Calculated properties

1. YMgRh<sub>2</sub>IrZn [Cmc2<sub>1</sub>]: r²SCAN cell volume per atom 16.8 Å³ per atom